crystal & symmetry & system & theory & remark & result \\
\hline
rhombohedral Nb$_2$GaP & R$\bar{3}$m, #166 & - & HSE06 & - & density of states within about 0.2 eV of the Fermi energy 0.481 states/eV per atom; average v$_F$ 4.997 10⁵ m/s \\
CdSn2As2 & R-3m & - & LDA & - & density of states within about 0.2 eV of the Fermi energy 0.275 states/eV per atom; polycrystalline shear modulus in the Voigt-Reuss-Hill approximation 27.74 GPa; VRH Young's modulus 72.26 GPa; elastic stiffness c11 111.0 GPa; elastic stiffness c12 40.38 GPa; elastic stiffness c13 40.32 GPa \\
trigonal TiSnTe$_4$ & P3m1, #156 & (0001)-plane biaxial strain: +1.5% & TM & - & density of states within about 0.2 eV of the Fermi energy 0.499 states/eV per atom \\
LaEuPo2 & P4/mmm & +2.25% shear strain between [001] and [100] & TM & - & density of states within about 0.2 eV of the Fermi energy 0.514 states/eV per atom; average v$_F$ 5.332 10⁵ m/s; spin polarization P close to the Fermi level 21.70 %; largest on-site spin moment 6.525 μB; strain energy 0.562 meV atom⁻¹; shearing stress 0.237 GPa \\
monoclinic ordered Sn$_{0.375}$Si$_{0.125}$Ge$_{0.5}$ & Cm, #8 & 1 GPa & PBEsol & - & density of states within about 0.2 eV of the Fermi energy 0.117 states/eV per atom \\
L12 VIr$_3$ & - & - & PBEsol & - & density of states within about 0.2 eV of the Fermi energy 0.563 states/eV per atom; average v$_F$ 4.709 10⁵ m/s; direction-averaged Drude plasma frequency 5.555 eV; orientation-averaged ρλ product 10.37 10⁻¹⁶ Ω m²; E − E(P63/mmc) 24.58 meV atom⁻¹ \\
Co2AlSi2 & P-3m1 & +3% biaxial strain in the (0001) plane & PBEsol & - & density of states within about 0.2 eV of the Fermi energy 0.344 states/eV per atom; strain energy 23.79 meV atom⁻¹; ⟨σ$_∥$⟩ (tension positive) 9.915 GPa \\
cubic Cs$_2$NaWF$_6$ & Fm$\bar{3}$m, #225 & - & PBEsol & - & density of states within about 0.2 eV of the Fermi energy 1.608 states/eV per atom; elastic stiffness c11 66.97 GPa; elastic stiffness c12 27.30 GPa; elastic stiffness c44 0.23 GPa \\
orthorhombic Sc$_4$AsP$_2$Te & Cmmm, #65 & - & HISS & - & density of states within about 0.2 eV of the Fermi energy 0.216 states/eV per atom \\
rhombohedral tantalum(II) oxide & R$\bar{3}$m, #166 & - & rev-vdW-DF2 & - & density of states within about 0.2 eV of the Fermi energy 0.420 states/eV per atom; average v$_F$ 7.901 10⁵ m/s \\
orthorhombic WMoRhPt & Pmmm, #47 & - & PBEsol & - & density of states within about 0.2 eV of the Fermi energy 0.691 states/eV per atom; average v$_F$ 4.569 10⁵ m/s; polycrystalline shear modulus in the Voigt-Reuss-Hill approximation 171.6 GPa; VRH Young's modulus 435.7 GPa; Poisson's ratio (Hill) 0.270; isotropic aggregate V$_P$ 5.766 km s⁻¹ \\
rhombohedral AISe & R$\bar{3}$m, #166 & (11$\bar{2}$0)-plane biaxial strain: -0.75% & TM & - & density of states within about 0.2 eV of the Fermi energy 0.254 states/eV per atom; average v$_F$ 3.664 10⁵ m/s \\
cubic MgRhPdZn & F$\bar{4}$3m, #216 & - & r2SCAN & - & density of states within about 0.2 eV of the Fermi energy 0.294 states/eV per atom; average v$_F$ 6.938 10⁵ m/s; direction-averaged Drude plasma frequency 5.524 eV; orientation-averaged ρλ product 14.03 10⁻¹⁶ Ω m² \\
hexagonal Ca$_3$IrAl$_3$Si$_2$ & P$\bar{6}$2m, #189 & - & HSEsol+SOC & doubtful & density of states within about 0.2 eV of the Fermi energy 0.502 states/eV per atom \\
tetragonal ordered Mg$_{0.5}$Cd$_{0.5}$Pt & I4/mmm, #139 & - & HISS+SOC & - & density of states within about 0.2 eV of the Fermi energy 0.213 states/eV per atom; average v$_F$ 11.95 10⁵ m/s \\
hexagonal ZrVC$_2$ & P6$_3$/mmc, #194 & - & r2SCAN & - & density of states within about 0.2 eV of the Fermi energy 0.455 states/eV per atom \\
Hf1 S3 Se1 Ta1 & P3m1, #156 & - & MGGAC & - & density of states within about 0.2 eV of the Fermi energy 0.392 states/eV per atom \\
hexagonal cobalt monoboride & P$\bar{6}$m2, #187 & in the unit cell of RuB & LDA & - & density of states within about 0.2 eV of the Fermi energy 0.766 states/eV per atom; average v$_F$ 2.504 10⁵ m/s; largest on-site spin moment 0.000 μB \\
CoPt2 & Immm & - & r2SCAN & - & density of states within about 0.2 eV of the Fermi energy 0.701 states/eV per atom; average v$_F$ 4.487 10⁵ m/s; spin polarization P close to the Fermi level -33.74 %; largest on-site spin moment 2.191 μB \\
tetragonal Y$_5$Co$_4$Cu & P4/mmm, #123 & - & WC & - & density of states within about 0.2 eV of the Fermi energy 0.658 states/eV per atom; spin polarization P close to the Fermi level -3.02 %; largest on-site spin moment 0.831 μB \\
MgAg2Cu & I4/mmm & +2.4% biaxial strain in the (110) plane & PBEsol & - & density of states within about 0.2 eV of the Fermi energy 0.299 states/eV per atom; average v$_F$ 11.95 10⁵ m/s; ⟨σ$_∥$⟩ (tension positive) 3.732 GPa \\
tetragonal BaCuIn$_5$ & P4/mmm, #123 & - & PBEsol & - & density of states within about 0.2 eV of the Fermi energy 0.487 states/eV per atom \\
Mg2EuAs2 & P-3m1 & -1.5% biaxial strain in the (0001) plane, other dimensions held & PBEsol & - & density of states within about 0.2 eV of the Fermi energy 1.018 states/eV per atom; spin polarization P close to the Fermi level 98.34 %; largest on-site spin moment 6.803 μB; strain energy 4.753 meV atom⁻¹; ⟨σ$_∥$⟩ (tension positive) -2.237 GPa \\
orthorhombic CuGeTe & Pmn2$_1$, #31 & - & PBEsol & - & density of states within about 0.2 eV of the Fermi energy 0.469 states/eV per atom; direction-averaged Drude plasma frequency 5.050 eV; orientation-averaged ρλ product 12.83 10⁻¹⁶ Ω m² \\
tetragonal indium monobismuthide & I4/m, #87 & - & r2SCAN & - & density of states within about 0.2 eV of the Fermi energy 0.491 states/eV per atom \\
tetragonal AgTi$_4$ & I4/mmm, #139 & - & PBEsol & - & density of states within about 0.2 eV of the Fermi energy 1.265 states/eV per atom \\
tetragonal TiRuSi & I4mm, #107 & - & HISS & - & density of states within about 0.2 eV of the Fermi energy 0.366 states/eV per atom; average v$_F$ 3.888 10⁵ m/s \\
V3Fe5 & R32 & on the lattice of Mn3Fe5 & r²SCAN+rVV10 & doubtful & density of states within about 0.2 eV of the Fermi energy 0.567 states/eV per atom; spin polarization P close to the Fermi level -12.90 %; largest on-site spin moment 2.586 μB \\
monoclinic V$_5$Ni & P2/m, #10 & - & optB86b-vdW & - & density of states within about 0.2 eV of the Fermi energy 1.257 states/eV per atom \\
trigonal Nb$_2$TiSiC$_4$ & P3m1, #156 & - & r²SCAN+SOC & - & density of states within about 0.2 eV of the Fermi energy 0.442 states/eV per atom \\
hexagonal Mo$_4$InB$_2$P & P$\bar{6}$m2, #187 & - & HSE06 & - & density of states within about 0.2 eV of the Fermi energy 0.358 states/eV per atom \\
Hf3NbGa2N2 & P3m1 & - & HSE06 & - & density of states within about 0.2 eV of the Fermi energy 0.353 states/eV per atom \\